DFT results

Task: estimate the transition-state theory on r²SCAN+rVV10 result for tetrakis(dimethylamido)hafnium adsorbed on a full inhibitor layer of dichlorodimethylsilane (bound by SiMe2Cl2 → SiC2H6* + 2 Cl*; 2.0 per nm²), less one molecule per cell, on clean tungsten (110) surface (1.48 nm² periodic slab model) (remark: not checked against measurements; with estimated vibrations).
Answer: Arrhenius parameter Ea of molecular desorption at 250 °C 0.99 eV, base-10 logarithm of the Arrhenius A factor for non-dissociative desorption in s⁻¹ at 250 °C 19.1, log10 of the rate constant for non-dissociative desorption in s⁻¹ at 150 °C 7.3, log10 of the rate constant for non-dissociative desorption in s⁻¹ at 250 °C 9.6 and log10 of the rate constant for non-dissociative desorption in s⁻¹ at 350 °C 11.1

Task: estimate the transition-state theory on ωB97M-V//r²SCAN+rVV10 result for methoxo(methyl)bis(methylcyclopentadienyl)hafnium adsorbed on α-cristobalite SiO2(101) with 4.9 NH2 per nm² (1.63 nm² cell) (remark: not checked against measurements; the slab has a lower form; the surface is metastable, as it has a lower form).
Answer: Arrhenius parameter Ea of molecular desorption at 250 °C 0.94 eV, log10 of the rate constant for non-dissociative desorption in s⁻¹ at 150 °C 7.4, log10 of the rate constant for non-dissociative desorption in s⁻¹ at 250 °C 9.5, log10 of the rate constant for non-dissociative desorption in s⁻¹ at 350 °C 11.0 and log10 of the rate constant for non-dissociative desorption in s⁻¹ at 450 °C 12.0

Q: What does transition-state theory on optB88-vdW//r²SCAN+rVV10 give for (1,3-cyclohexadiene)(methylcyclopentadienyl)iridium adsorbed on clean ruthenium (0001) surface (1.01 nm² periodic slab model) (remark: not checked against measurements; crowded by its periodic images; the adsorbed molecule has a nearly broken bond)?
A: The Arrhenius parameter Ea of molecular desorption at 250 °C is 3.11 eV, the log10 of the rate constant for non-dissociative desorption in s⁻¹ at 150 °C is -17.5, the log10 of the rate constant for non-dissociative desorption in s⁻¹ at 250 °C is -10.4, the log10 of the rate constant for non-dissociative desorption in s⁻¹ at 350 °C is -5.6 and the log10 of the rate constant for non-dissociative desorption in s⁻¹ at 450 °C is -2.2.

Q: What does transition-state theory on rev-vdW-DF2//r²SCAN+rVV10 give for H2O adsorbed on a full inhibitor layer of ethanethiol (bound by EtSH + OH* → C2H5S* + H2O; 3.3 per nm²) on OH-terminated amorphous HfO2 (6.7 OH nm⁻²) (1.19 nm² periodic slab model) (remark: r2SCAN+rVV10 missed its lab check on layers' densities and losses; one patch of a glass that a learned potential made; the reference surface relaxed to a lower form)?
A: The Arrhenius parameter Ea of molecular desorption at 250 °C is 0.45 eV, the log10 of the rate constant for non-dissociative desorption in s⁻¹ at 150 °C is 10.6, the log10 of the rate constant for non-dissociative desorption in s⁻¹ at 250 °C is 11.6, the log10 of the rate constant for non-dissociative desorption in s⁻¹ at 350 °C is 12.3 and the log10 of the rate constant for non-dissociative desorption in s⁻¹ at 450 °C is 12.8.